DFT results

r2SCAN meta-GGA gives layered hexagonal (held flat) AlN with La on 8.33% of the cation sites (stress-free, one quasi-random Al44La4N48 cell) (remark: not checked against measurements) an energy relative to the wurtzite phase of 282.4 meV per formula unit. r2SCAN meta-GGA predicts that zinc blende AlN with B on 16.7% of the cation sites (stress-free, one quasi-random Al40B8N48 cell) (remark: not checked against measurements) has an energy relative to the wurtzite phase of 33.0 meV per formula unit. r²SCAN+rVV10 predicts that B1-phase Al0.67Sc0.33N with Y occupying 8.33% of cation sites (cell and ions relaxed to zero stress, single Al28Sc16Y4N48 SQS cell) (remark: this method missed its lab check) has an energy relative to the wurtzite phase of 126.3 meV per formula unit. r²SCAN+rVV10 gives La-doped zinc-blende Ga0.75Sc0.25N (12.5% of cations replaced) (cell and ions relaxed to zero stress, single Ga30Sc12La6N48 SQS cell) (remark: not checked against measurements) an energy relative to the wurtzite phase of 55.1 meV per formula unit. DFT-LDA predicts that B3 (zinc blende) Al0.75Sc0.25N substitutionally doped with 2.08 cation% Mg and 2.08 anion% O (cell and ions relaxed to zero stress, single Al35Sc12MgN47O SQS cell) (remark: not checked against measurements) has an energy relative to the wurtzite phase of 99.2 meV per formula unit. r²SCAN+rVV10 predicts that sphalerite-structure AlN:(Zn,Si) with 8.33 at.% Zn and 8.33 at.% Si relative to all cations (cell and ions relaxed to zero stress, single Al40Zn4Si4N48 SQS cell) (remark: not checked against measurements) has an energy relative to the wurtzite phase of 10.2 meV per formula unit. r2SCAN meta-GGA predicts that rs-Al0.67Sc0.33N with 6.25% Hf and 2.08% charge-compensating vacancies on the cation sites (cell and ions relaxed to zero stress, single Al28Sc16Hf3N48 SQS cell) (remark: the same calculation in r2SCAN+rVV10 missed its lab check) has an energy relative to the wurtzite phase of 97.1 meV per formula unit. DFT (PBEsol) gives B1-phase Al0.83Sc0.17N with Y occupying 12.5% of cation sites (cell and ions relaxed to zero stress, single Al34Sc8Y6N48 SQS cell) (remark: the same calculation in r2SCAN+rVV10 missed its lab check) an energy relative to the wurtzite phase of 142.3 meV per formula unit. r²SCAN+rVV10 gives planar-constrained hexagonal h-GaN with 12.5% of the cations replaced by Zn and 12.5% by Zr (cell and ions relaxed to zero stress, single Ga36Zn6Zr6N48 SQS cell) (remark: not checked against measurements) an energy relative to the wurtzite phase of 310.0 meV per formula unit. r²SCAN+rVV10 predicts that Zn/Ti co-doped rocksalt GaN with 16.7% Zn and 16.7% Ti on the cation sites (cell and ions relaxed to zero stress, single Ga32Zn8Ti8N48 SQS cell) (remark: this method missed its lab check) has an energy relative to the wurtzite phase of 574.1 meV per formula unit. r²SCAN+rVV10 predicts that rock salt ZnO with Be on 8.33% of the cation sites (stress-free, one quasi-random Zn44Be4O48 cell) (remark: this method missed its lab check) has an energy relative to the wurtzite phase of 221.4 meV per formula unit. r²SCAN+rVV10 gives planar-constrained hexagonal h-GaN with 8.33% of the cations replaced by Zn and 8.33% by Hf (cell and ions relaxed to zero stress, single Ga40Zn4Hf4N48 SQS cell) (remark: not checked against measurements) an energy relative to the wurtzite phase of 363.3 meV per formula unit.